MnO6Sc2Ti (R3) | r²SCAN+U and HSE06 | strongest IR peak position 416 cm-1 | integrated molar absorption coefficient of the strongest IR band 2950 km/mol | total infrared absorption intensity 12191 km/mol | highest polar longitudinal optical phonon frequency 753 cm-1
F9K5Th (Cmc21) | r²SCAN | strongest IR peak position 339 cm-1 | integrated molar absorption coefficient of the strongest IR band 393 km/mol | total infrared absorption intensity 2909 km/mol | highest polar longitudinal optical phonon frequency 465 cm-1
vacancy-ordered double perovskite Br6Cs2Sn | r²SCAN+rVV10 and r²SCAN | strongest IR peak position 211 cm-1 | integrated molar absorption coefficient of the strongest IR band 472 km/mol | total infrared absorption intensity 643 km/mol | highest polar longitudinal optical phonon frequency 229 cm-1
NiPtO3 (R-3) | r²SCAN+U and HSE06 | strongest IR peak position 570 cm-1 | integrated molar absorption coefficient of the strongest IR band 1195 km/mol | total infrared absorption intensity 2279 km/mol | highest polar longitudinal optical phonon frequency 670 cm-1
half-Heusler IrSbZr | r²SCAN | strongest IR peak position 169 cm-1 | integrated molar absorption coefficient of the strongest IR band 458 km/mol | total infrared absorption intensity 788 km/mol | highest polar longitudinal optical phonon frequency 225 cm-1
HgC4N2H4Cl2 (C2/m) | r²SCAN+rVV10 and r²SCAN | strongest IR peak position 1436 cm-1 | integrated molar absorption coefficient of the strongest IR band 295 km/mol | total infrared absorption intensity 1254 km/mol | highest polar longitudinal optical phonon frequency 3187 cm-1
Ag2F3O (P-1) | r²SCAN+rVV10 and HSE06 | strongest IR peak position 408 cm-1 | integrated molar absorption coefficient of the strongest IR band 394 km/mol | total infrared absorption intensity 1120 km/mol | highest polar longitudinal optical phonon frequency 559 cm-1
Sc2WO6 (P321) | r²SCAN | strongest IR peak position 277 cm-1 | integrated molar absorption coefficient of the strongest IR band 2227 km/mol | total infrared absorption intensity 13152 km/mol | highest polar longitudinal optical phonon frequency 831 cm-1